Relaxed structures from a DFT study of a Si vacancy near the interface of SiO2 on 4H-SiC(1-100)

They can include metastable forms and reference structures, such as a clean host or a free molecule. Learned potentials proposed many of the starting structures, and made any amorphous part.

A periodic cell (C80H4O69Si111, charge +1, net moment 1 μB), relaxed in r2SCAN:
264
Lattice="12.3112 0 0 0 10.0772 0 -0.1149 0.7693 25.09" pbc="T T T"
C 4.609 7.187 0.139
Si 7.615 5.147 0.166
Si 4.524 5.272 0.166
C 7.767 7.055 0.179
C 1.486 7.181 0.231
H 3.031 10.033 0.176
Si 10.74 5.126 0.335
Si 1.475 5.289 0.307
C 10.734 7.022 0.346
C 6.07 4.571 1.048
Si 6.089 2.686 1.138
Si 3.021 2.779 1.124
C 9.145 4.533 1.121
Si 3.054 7.762 1.122
Si 6.155 7.772 1.055
Si 12.288 2.647 1.158
Si 9.177 2.688 1.224
C 12.293 4.535 1.17
C 3.029 4.674 1.183
Si 9.207 7.764 1.2
Si 12.279 7.763 1.177
C 3.038 9.629 1.198
C 9.188 9.649 1.176
C 12.227 9.637 1.191
C 6.164 9.651 1.159
Si 1.492 0.193 2.044
Si 4.586 0.201 2.024
C 1.52 2.085 2.035
C 4.546 2.098 2.009
Si 7.657 0.187 2.091
Si 10.718 0.184 2.097
C 7.627 2.08 2.07
C 10.736 2.077 2.074
C 6.14 7.112 2.848
Si 3.036 5.247 2.944
Si 6.101 5.211 2.869
Si 9.17 5.204 2.907
Si 12.272 5.197 2.943
C 3.046 7.136 2.909
C 9.198 7.102 2.937
C 12.274 7.098 2.933
Si 1.501 2.703 3.821
Si 4.561 2.706 3.802
Si 7.642 2.7 3.831
Si 10.731 2.698 3.837
C 1.5 4.593 3.839
C 4.576 4.597 3.803
C 7.635 4.588 3.796
C 10.717 4.586 3.812
Si 1.505 7.745 3.815
Si 7.652 7.732 3.805
Si 10.739 7.729 3.83
Si 4.59 7.75 3.777
C 1.488 9.633 3.826
C 4.586 9.638 3.808
C 7.66 9.618 3.848
C 10.725 9.616 3.855
Si 3.035 0.183 4.704
Si 6.115 0.184 4.713
Si 9.193 0.177 4.739
Si 12.265 0.182 4.731
C 3.032 2.078 4.707
C 6.104 2.076 4.699
C 9.19 2.073 4.725
C 12.268 2.078 4.72
Si 1.489 5.221 5.614
Si 4.573 5.221 5.58
Si 7.645 5.217 5.579
Si 10.723 5.216 5.592
C 1.501 7.117 5.597
C 4.58 7.119 5.564
C 7.653 7.11 5.577
C 10.734 7.108 5.599
Si 3.025 2.704 6.479
Si 6.112 2.696 6.469
Si 9.194 2.696 6.501
Si 12.257 2.699 6.497
C 3.035 4.595 6.496
C 6.107 4.583 6.461
C 9.19 4.585 6.477
C 12.251 4.588 6.499
Si 3.043 7.741 6.481
Si 6.115 7.742 6.452
Si 9.193 7.734 6.472
Si 12.271 7.739 6.485
C 3.029 9.63 6.487
C 6.12 9.628 6.49
C 9.197 9.621 6.513
C 12.257 9.627 6.513
C 4.572 2.078 7.339
C 1.479 2.078 7.374
C 7.653 2.066 7.372
C 10.727 2.077 7.42
Si 1.485 10.261 7.388
Si 4.574 10.26 7.361
Si 7.664 10.257 7.387
Si 10.722 10.262 7.422
Si 6.105 5.209 8.227
C 6.114 7.105 8.214
C 9.195 7.106 8.246
Si 3.033 5.225 8.282
Si 9.193 5.207 8.257
Si 12.24 5.212 8.284
C -0.038 7.108 8.26
C 3.045 7.12 8.274
Si 1.466 2.699 9.146
Si 4.572 2.71 9.092
C 7.646 4.554 9.085
Si 4.608 7.741 9.14
Si 7.655 7.755 9.092
Si 10.723 7.755 9.129
C 4.579 9.623 9.129
Si 7.653 2.67 9.15
Si 10.724 2.676 9.222
C 1.468 4.591 9.16
C 4.588 4.601 9.168
C 10.698 4.57 9.215
Si 1.496 7.745 9.161
C 1.476 9.631 9.174
C 7.661 9.625 9.175
C 10.722 9.63 9.222
C 3.033 2.056 9.935
C 6.085 2.077 9.984
Si 3.04 10.236 10.017
Si 6.102 10.273 10.014
C 9.174 2.026 10.116
C -0.032 2.093 10.139
Si -0.046 10.268 10.122
Si 9.178 10.169 10.178
Si 7.6 5.213 10.809
C 7.44 7.047 10.768
C 10.923 7.075 10.812
Si 1.463 5.246 10.928
C 1.517 7.138 10.948
C 4.666 7.144 10.933
Si 4.622 5.25 10.974
Si 10.711 5.26 11.007
Si 3.019 2.719 11.634
Si 6.024 2.722 11.729
C 3.017 4.609 11.752
C 6.162 4.579 11.844
C 9.091 4.659 11.816
Si 3.105 7.723 11.789
Si -0.043 7.789 11.838
Si 6.197 7.855 11.849
C 3.058 9.589 11.799
C 6.126 9.726 11.79
Si 9.195 2.74 11.855
C 12.248 4.647 11.941
C -0.045 9.645 11.935
Si -0.03 2.761 11.956
C 9.145 9.695 12.167
C 4.492 2.114 12.622
C 1.602 2.063 12.685
C 7.569 2.249 12.672
Si 1.563 10.233 12.718
Si 4.561 10.301 12.673
Si 7.551 0.424 12.761
C 10.722 2.117 12.778
O 8.861 8.351 12.834
Si 10.77 10.313 12.923
O 8.635 5.146 13.134
O 3.289 6.949 13.235
O 12.153 7.112 13.322
O 6.51 7.514 13.446
Si 7.098 4.583 13.503
Si 2.97 5.362 13.459
Si 0.044 5.52 13.622
H 10.678 2.528 13.799
O 7.303 2.986 13.902
O 2.103 2.53 13.987
H 4.593 9.826 14.07
Si 3.747 2.8 14.167
O 1.536 5.298 14.185
Si 7.751 8.328 14.163
O 1.775 9.726 14.238
O 3.958 4.428 14.349
O 7.413 9.921 14.281
O 10.886 9.818 14.477
O 11.368 5.089 14.82
O 6.469 5.23 14.793
O 4.23 2.12 15.523
O 2.973 7.789 15.726
O 8.004 7.856 15.69
Si 1.891 9.009 15.683
O 0.383 8.487 15.997
Si 11.341 9.388 15.984
Si 11.427 4.678 16.388
Si 6.18 5.182 16.374
O 11.13 3.086 16.456
O 5.238 6.477 16.634
O 11.706 0.61 16.842
O 10.155 8.65 16.76
O 2.395 10.127 16.754
Si 4.094 7.572 16.896
Si 4.278 2.871 16.961
O 5.572 3.814 16.987
O 7.641 5.173 16.999
O 0.566 4.944 17.089
O 3.053 3.906 17.153
O 10.284 5.453 17.201
Si 8.624 8.341 17.165
O 4.726 9.064 17.195
Si 11.807 2.043 17.495
O 1.032 2.457 17.773
Si 3.664 10.186 17.776
Si 1.616 3.967 17.862
O 7.838 9.611 17.866
O 4.26 1.606 17.979
Si 8.861 5.501 17.961
O 8.626 7.105 18.249
O 3.237 7.158 18.213
O 11.073 2.144 18.922
O 8.842 4.357 19.125
O 3.201 9.632 19.232
O 1.831 4.397 19.399
Si 8.021 10.181 19.42
Si 3.311 8.041 19.573
O 9.591 9.781 19.593
O 7.885 1.764 19.722
O 4.784 7.756 20.167
Si 8.539 3.227 20.281
O 11.669 8.152 20.35
O 7.002 9.289 20.38
Si 11.281 2.163 20.527
O 2.054 7.628 20.47
Si 10.657 9.378 20.731
Si 1.201 4.35 20.884
O 0.197 3.088 21.013
Si 6.105 8.064 21.035
O 11.52 10.72 21.049
O 9.889 2.784 21.066
O 0.374 5.739 21.089
Si 0.587 7.347 21.075
O 6.926 6.669 21.221
O 7.765 4.157 21.412
O 2.433 4.133 21.948
O 9.649 8.979 21.93
Si 7.783 5.625 22.133
O 9.225 6.411 22.333
O 5.522 8.374 22.512
O 0.59 7.907 22.582
Si 9.354 7.879 23.035
O 2.936 8.946 23.099
Si 2.738 4.497 23.49
Si 1.406 8.793 23.635
Si 4.478 8.928 23.592
O 7.3 5.455 23.692
O 0.775 10.31 23.689
O 4.947 10.498 23.743
O 4.089 5.409 23.752
O 7.636 0.89 23.857
O 10.489 0.863 23.887
O 1.453 5.416 23.902
O 7.992 8.239 23.902
H 10.686 5.481 24.014
O 10.614 8.128 24.043
Si 11.979 1.038 24.559
Si 6.161 1.115 24.55
Si 9.063 1.2 24.592
O 2.851 3.253 24.571
O 5.953 2.724 24.748
O -0.102 2.657 24.767
O 9.071 2.821 24.813

A periodic cell (C80H4O69Si111, charge -2, net moment 2 μB), relaxed in r2SCAN:
264
Lattice="12.3112 0 0 0 10.0772 0 -0.1149 0.7693 25.09" pbc="T T T"
Si 7.632 5.173 0.188
Si 4.539 5.281 0.171
C 7.771 7.078 0.202
C 1.498 7.185 0.233
C 4.612 7.194 0.154
H 3.044 10.031 0.167
Si 10.759 5.145 0.348
Si 1.488 5.295 0.309
C 10.753 7.037 0.372
C 6.084 4.578 1.045
Si 6.106 2.693 1.133
Si 3.036 2.783 1.115
C 9.162 4.542 1.12
Si 3.064 7.764 1.129
Si 6.172 7.775 1.054
Si 9.193 2.698 1.221
Si 12.305 2.652 1.155
C 0 4.537 1.166
C 3.044 4.677 1.174
Si 9.224 7.76 1.198
Si 12.291 7.761 1.185
C 3.052 9.632 1.19
C 12.243 9.64 1.187
C 6.176 9.657 1.153
C 9.201 9.655 1.173
Si 1.509 0.195 2.041
Si 4.601 0.204 2.022
C 1.539 2.088 2.021
C 4.56 2.103 1.994
Si 7.673 0.19 2.089
Si 10.733 0.187 2.095
C 7.642 2.087 2.058
C 10.752 2.082 2.062
C 6.158 7.116 2.843
Si 3.055 5.249 2.944
Si 6.119 5.217 2.874
Si 9.19 5.211 2.914
Si 12.293 5.2 2.947
C -0.013 7.101 2.934
C 3.064 7.137 2.904
C 9.217 7.108 2.938
Si 1.523 2.705 3.815
Si 4.579 2.708 3.798
Si 7.66 2.704 3.827
Si 10.75 2.701 3.832
C 1.522 4.594 3.831
C 4.593 4.599 3.796
C 7.652 4.591 3.79
C 10.737 4.589 3.804
Si 1.528 7.745 3.82
Si 7.673 7.733 3.809
Si 10.758 7.73 3.834
Si 4.61 7.751 3.78
C 1.51 9.635 3.813
C 4.603 9.64 3.796
C 7.676 9.622 3.837
C 10.745 9.62 3.844
Si -0.022 0.183 4.723
Si 3.057 0.181 4.704
Si 6.132 0.184 4.711
Si 9.212 0.178 4.735
C -0.02 2.08 4.699
C 3.053 2.079 4.694
C 6.12 2.078 4.681
C 9.208 2.075 4.705
Si 1.514 5.224 5.616
Si 4.596 5.224 5.584
Si 7.666 5.221 5.585
Si 10.745 5.221 5.595
C 1.53 7.118 5.585
C 4.603 7.12 5.553
C 7.673 7.113 5.57
C 10.758 7.111 5.59
Si -0.031 2.703 6.486
Si 3.049 2.702 6.478
Si 6.132 2.698 6.463
Si 9.215 2.699 6.492
C 3.059 4.593 6.489
C 6.126 4.585 6.454
C 9.21 4.587 6.465
C 12.277 4.59 6.484
Si -0.013 7.737 6.487
Si 3.069 7.736 6.486
Si 6.137 7.739 6.464
Si 9.216 7.734 6.483
C -0.023 9.627 6.486
C 3.055 9.627 6.475
C 6.137 9.627 6.472
C 9.219 9.624 6.492
C 4.595 2.073 7.326
C 7.67 2.067 7.342
C 1.502 2.076 7.353
C 10.755 2.078 7.382
Si 1.51 10.256 7.383
Si 4.598 10.252 7.366
Si 7.68 10.253 7.38
Si 10.755 10.258 7.402
Si 6.134 5.221 8.238
C -0.013 7.117 8.236
C 6.145 7.112 8.21
C 9.222 7.109 8.233
Si 3.06 5.221 8.291
Si 9.216 5.218 8.262
Si 12.259 5.228 8.284
C 3.076 7.114 8.265
Si 1.486 2.695 9.136
Si 4.604 2.7 9.092
Si 7.675 2.692 9.126
C 1.491 4.585 9.145
C 7.665 4.568 9.078
Si 7.694 7.735 9.14
C 4.605 9.609 9.125
C 7.687 9.622 9.14
Si 10.748 2.705 9.189
C 4.615 4.59 9.165
C 10.728 4.584 9.19
Si 1.515 7.732 9.156
Si 4.643 7.721 9.158
Si 10.745 7.733 9.174
C 1.504 9.624 9.155
C 10.76 9.63 9.165
C 3.057 2.041 9.911
C 6.118 2.06 9.963
C 9.2 2.065 10.017
Si 3.064 10.216 10.017
Si 6.145 10.248 10.014
C -0.013 2.091 10.105
Si 9.221 10.232 10.081
Si -0.032 10.259 10.096
Si 7.655 5.228 10.833
C 7.548 7.051 10.81
C 10.853 7.093 10.843
Si 1.475 5.243 10.924
C 1.54 7.129 10.931
C 4.69 7.116 10.947
Si 4.665 5.227 10.992
Si 10.707 5.297 11.007
Si 3.038 2.693 11.614
Si 6.077 2.671 11.727
C 3.036 4.582 11.74
Si 9.211 2.678 11.806
C 9.126 4.564 11.773
Si 3.124 7.688 11.776
Si 12.234 7.752 11.792
C 3.075 9.562 11.8
C 6.15 9.671 11.775
Si -0.019 2.755 11.932
C 6.208 4.536 11.856
C -0.049 4.642 11.926
Si 6.266 7.798 11.876
C -0.027 9.619 11.888
C 9.215 9.848 11.883
C 1.612 2.035 12.645
C 4.517 2.077 12.59
C 7.602 2.123 12.655
C 10.745 2.088 12.721
Si 1.556 10.204 12.686
Si 4.602 10.258 12.655
Si 7.645 10.318 12.733
Si 10.75 10.268 12.82
O 8.704 4.97 13.135
O 3.279 6.917 13.241
O -0.039 7.105 13.303
Si 2.977 5.326 13.448
Si 7.17 4.485 13.515
O 6.494 7.492 13.477
Si 0.067 5.513 13.602
H 10.681 2.487 13.742
O 7.304 2.869 13.893
O 2.126 2.501 13.952
O 9.177 7.643 13.992
Si 3.768 2.765 14.114
H 4.614 9.807 14.062
O 1.551 5.228 14.194
O 1.696 9.699 14.226
O 7.534 9.765 14.248
O 3.993 4.393 14.328
Si 7.772 8.113 14.423
O 10.862 9.938 14.422
O 11.381 5.085 14.806
O 6.635 5.125 14.871
O 4.199 2.078 15.491
Si 1.695 8.993 15.67
O 2.732 7.734 15.772
Si 11.12 9.418 15.922
O 0.176 8.519 15.998
O 7.455 7.931 16.062
Si 11.305 4.704 16.364
Si 6.095 5.181 16.376
O 10.995 3.113 16.475
O 5.025 6.401 16.456
O 9.88 8.756 16.692
Si 3.958 7.536 16.823
O 2.229 10.102 16.753
O 11.499 0.607 16.87
Si 4.184 2.857 16.905
O 5.47 3.803 16.974
O 2.935 3.877 17.074
O 0.422 4.949 17.149
O 10.107 5.477 17.111
O 4.581 9.043 17.086
O 7.391 5.293 17.296
Si 8.414 8.4 17.275
Si 11.679 2.046 17.477
O 0.921 2.44 17.721
Si 3.547 10.17 17.7
Si 1.515 3.944 17.818
O 4.13 1.593 17.932
Si 8.774 5.583 18.022
O 7.717 9.691 18.049
O 3.258 7.117 18.239
O 8.64 7.18 18.388
O 11.027 2.196 18.951
O 8.88 4.413 19.179
O 3.164 9.623 19.188
O 1.811 4.351 19.361
Si 3.344 8.051 19.555
Si 8.011 10.253 19.551
O 9.591 9.859 19.654
O 7.879 1.834 19.832
O 4.831 7.839 20.151
Si 8.564 3.292 20.333
O 11.717 8.207 20.34
Si 11.282 2.203 20.544
O 2.11 7.635 20.495
O 7.031 9.367 20.561
Si 10.688 9.417 20.745
Si 1.214 4.369 20.856
O 0.206 3.118 21.034
O 0.398 5.769 21.044
O 11.55 0.684 21.063
O 9.911 2.837 21.125
Si 0.624 7.376 21.061
Si 6.12 8.1 21.084
O 6.94 6.701 21.236
O 7.774 4.202 21.46
O 2.451 4.175 21.926
O 9.705 8.991 21.949
Si 7.801 5.674 22.162
O 9.248 6.441 22.347
O 0.617 7.91 22.575
O 5.492 8.322 22.553
Si 9.391 7.905 23.067
O 2.939 8.972 23.115
Si 2.75 4.52 23.479
Si 1.409 8.797 23.648
Si 4.475 8.929 23.623
O 4.102 5.428 23.744
O 7.31 5.494 23.709
O 0.776 10.313 23.682
O 4.97 10.496 23.732
O 7.651 0.902 23.854
O 10.5 0.874 23.886
O 1.463 5.431 23.894
O 8.012 8.252 23.899
H 10.702 5.503 24.026
O 10.666 8.132 24.046
Si 11.988 1.041 24.564
Si 6.176 1.118 24.553
Si 9.075 1.207 24.599
O 2.864 3.269 24.55
O 5.965 2.729 24.738
O -0.086 2.66 24.759
O 9.085 2.83 24.806

A periodic cell (C80H4O69Si111, net moment 2 μB), relaxed in r2SCAN:
264
Lattice="12.3112 0 0 0 10.0772 0 -0.1149 0.7693 25.09" pbc="T T T"
Si 7.637 5.168 0.189
Si 4.542 5.279 0.174
C 7.774 7.073 0.212
C 1.504 7.186 0.245
C 4.623 7.194 0.16
H 3.053 10.032 0.177
Si 1.493 5.296 0.318
Si 10.761 5.147 0.354
C 10.754 7.039 0.377
Si 6.111 2.695 1.144
Si 3.041 2.786 1.123
C 9.165 4.545 1.135
C 6.089 4.58 1.057
Si 3.073 7.766 1.135
Si 6.18 7.775 1.065
Si -0.004 2.655 1.163
Si 9.197 2.7 1.233
C 0.001 4.54 1.179
C 3.05 4.679 1.187
Si 9.226 7.762 1.207
Si 12.293 7.764 1.188
C 3.059 9.634 1.202
C 12.246 9.642 1.197
C 6.182 9.658 1.167
C 9.205 9.657 1.185
Si 1.512 0.198 2.043
Si 4.608 0.207 2.027
C 1.542 2.09 2.031
C 4.565 2.106 2.009
Si 7.679 0.193 2.099
Si 10.735 0.189 2.102
C 7.646 2.091 2.077
C 10.755 2.084 2.078
Si 6.127 5.222 2.883
Si 9.193 5.216 2.924
C -0.013 7.106 2.949
C 3.075 7.142 2.924
C 6.17 7.121 2.869
Si 12.295 5.204 2.953
Si 3.063 5.254 2.951
C 9.221 7.112 2.959
Si 1.526 2.709 3.816
Si 4.585 2.715 3.804
Si 7.664 2.712 3.839
Si 10.752 2.706 3.841
C 1.527 4.598 3.841
C 4.602 4.605 3.813
C 7.658 4.601 3.814
C 10.739 4.595 3.823
Si 7.686 7.74 3.836
Si 10.759 7.736 3.848
Si 1.531 7.75 3.823
Si 4.625 7.757 3.793
C 1.514 9.638 3.822
C 4.611 9.646 3.809
C 7.682 9.628 3.857
C 10.746 9.624 3.86
Si -0.019 0.186 4.723
Si 3.061 0.188 4.699
Si 6.137 0.193 4.717
Si 9.215 0.184 4.746
C -0.017 2.082 4.709
C 3.057 2.084 4.7
C 6.125 2.088 4.703
C 9.21 2.084 4.728
Si 1.521 5.228 5.614
Si 4.607 5.233 5.593
Si 7.675 5.233 5.603
Si 10.748 5.228 5.604
C 1.533 7.123 5.601
C 4.628 7.13 5.585
C 7.7 7.125 5.628
C 10.76 7.119 5.623
Si -0.027 2.704 6.481
Si 3.052 2.708 6.472
Si 6.134 2.715 6.473
Si 9.217 2.715 6.503
C -0.029 4.591 6.489
C 3.067 4.598 6.494
C 6.136 4.602 6.487
C 9.215 4.607 6.5
Si -0.01 7.741 6.496
Si 3.08 7.745 6.477
Si 9.245 7.749 6.548
Si 6.163 7.753 6.503
C -0.023 9.629 6.497
C 3.058 9.634 6.476
C 6.142 9.641 6.49
C 9.218 9.634 6.518
C 4.595 2.086 7.335
C 1.506 2.077 7.353
C 7.672 2.098 7.375
C 10.757 2.081 7.391
Si 1.514 10.26 7.37
Si 4.595 10.268 7.357
Si 7.677 10.278 7.383
Si 10.755 10.264 7.397
Si -0.036 5.215 8.269
Si 3.067 5.225 8.28
Si 6.142 5.237 8.263
Si 9.225 5.24 8.289
C 0.01 7.103 8.26
C 3.095 7.119 8.258
C 6.189 7.128 8.289
C 9.282 7.133 8.376
Si 1.491 2.695 9.12
Si 4.592 2.716 9.088
C 1.499 4.579 9.136
C 7.674 4.628 9.147
Si 1.545 7.732 9.129
Si 4.639 7.742 9.145
C 1.503 9.623 9.146
C 4.594 9.626 9.122
Si 7.668 2.724 9.153
Si 10.753 2.686 9.182
C 4.615 4.603 9.18
C 10.735 4.568 9.184
Si 7.721 7.782 9.217
C 7.67 9.653 9.15
C 10.754 9.654 9.176
Si 10.882 7.765 9.284
C 3.051 2.052 9.917
C 6.105 2.09 9.974
C 9.196 2.06 10.049
Si 3.051 10.233 10.003
Si 6.114 10.284 10.001
C -0.01 2.088 10.093
Si 9.2 10.24 10.06
Si -0.029 10.278 10.068
Si 1.474 5.214 10.9
Si 7.68 5.308 10.904
C 1.509 7.1 10.901
C 4.646 7.124 10.923
Si 4.638 5.234 10.994
Si 10.731 5.185 10.986
C 7.738 7.273 11.069
Si 12.158 7.75 11.529
Si 3.008 2.703 11.616
Si 6.047 2.709 11.724
Si 9.196 2.684 11.809
C 3.015 4.595 11.751
C 9.125 4.577 11.816
Si 3.081 7.708 11.762
C 9.111 9.544 11.844
C 3.041 9.575 11.783
C 12.246 9.598 11.844
C 6.081 9.711 11.769
Si -0.042 2.696 11.913
C -0.05 4.578 11.896
C 6.21 4.589 11.871
Si 6.112 7.845 11.855
C 8.75 8.046 11.988
C 1.581 2.021 12.643
C 4.484 2.126 12.607
C 7.579 2.14 12.64
C 10.696 2.004 12.699
Si 1.521 10.184 12.677
Si 4.541 10.308 12.66
Si 7.583 10.358 12.676
Si 10.702 10.183 12.769
O 11.856 7.047 13.001
O 8.708 4.95 13.186
O 3.284 6.96 13.219
O 8.796 7.652 13.333
Si 2.92 5.385 13.44
Si 7.15 4.463 13.533
Si -0.049 5.537 13.508
O 6.246 7.55 13.494
H 10.646 2.359 13.739
O 2.057 2.537 13.943
O 7.297 2.851 13.9
Si 3.698 2.811 14.132
O 1.45 5.441 14.103
H 4.57 9.848 14.063
O 1.69 9.674 14.207
O 7.521 9.774 14.202
Si 7.544 8.144 14.318
O 10.787 9.755 14.35
O 3.879 4.442 14.364
O 6.588 5.142 14.848
O 11.329 5.127 14.766
O 4.152 2.1 15.485
O 2.79 7.722 15.743
Si 1.747 8.971 15.658
O 7.664 7.817 15.894
O 0.221 8.48 15.946
Si 11.18 9.388 15.88
Si 11.33 4.699 16.328
O 11.023 3.108 16.417
Si 6.1 5.156 16.385
O 5.085 6.415 16.495
O 9.957 8.676 16.63
O 11.536 0.623 16.738
O 2.259 10.081 16.739
Si 3.979 7.523 16.843
Si 4.179 2.846 16.921
O 5.483 3.775 16.958
O 2.958 3.889 17.107
O 0.454 4.946 17.081
O 10.138 5.462 17.092
O 4.609 9.027 17.096
O 7.444 5.24 17.224
Si 8.494 8.349 17.229
Si 11.702 2.039 17.429
O 0.936 2.442 17.684
Si 3.564 10.147 17.717
Si 1.52 3.952 17.818
O 4.147 1.571 17.927
O 7.759 9.634 17.949
Si 8.8 5.526 18
O 3.235 7.103 18.225
O 8.644 7.134 18.328
O 11.036 2.128 18.895
O 8.884 4.363 19.145
O 3.162 9.594 19.189
O 1.775 4.366 19.358
Si 8.008 10.2 19.488
Si 3.318 8.016 19.565
O 9.58 9.781 19.61
O 7.882 1.784 19.772
O 4.802 7.779 20.151
Si 8.557 3.246 20.309
O 11.68 8.149 20.354
Si 11.284 2.154 20.5
O 2.072 7.602 20.48
O 7.004 9.312 20.461
Si 10.663 9.374 20.738
Si 1.195 4.345 20.866
O 0.202 3.074 20.99
O 11.537 10.715 21.021
O 9.91 2.784 21.073
O 0.372 5.735 21.08
Si 0.598 7.342 21.083
Si 6.104 8.065 21.064
O 6.928 6.671 21.232
O 7.792 4.179 21.436
O 2.431 4.151 21.936
O 9.67 8.994 21.948
Si 7.804 5.65 22.158
O 9.24 6.439 22.343
O 5.497 8.341 22.531
O 0.615 7.906 22.585
Si 9.374 7.903 23.07
O 2.944 8.962 23.119
Si 2.747 4.512 23.485
Si 4.484 8.929 23.62
O 7.321 5.473 23.712
Si 1.414 8.795 23.652
O 0.78 10.31 23.69
O 4.975 10.495 23.745
O 4.1 5.422 23.751
O 7.656 0.902 23.863
O 10.503 0.875 23.893
O 1.465 5.427 23.907
O 7.999 8.248 23.909
H 10.7 5.5 24.034
O 10.652 8.133 24.049
Si 11.992 1.042 24.569
Si 6.182 1.119 24.561
Si 9.079 1.209 24.606
O 2.866 3.266 24.563
O -0.085 2.662 24.771
O 5.971 2.729 24.753
O 9.088 2.831 24.82
